RuFe2YLa2Si6 in C2/m by DFT (LDA) (remark: doubtful: it includes the strain energy of another functional's geometry) => mixing enthalpy with respect to C2/m La2YFe3Si6 and C2/m La2YRu3Si6 0.875 meV/atom